Within DFT-r2SCAN, SrCo4In6 (Fmm2) is found to have an average volume per atom of 20.6 Å³ per atom. C$_{14}$H$_{11}$Cl$_{2}$N (P2$_{1}$) was studied in r²SCAN+rVV10, where its energy above hull (E$_{hull}$) equals 238 meV atom⁻¹, its cohesive energy (E$_{coh}$) equals 5.07 eV per atom and its density equals 1.52 g/cc.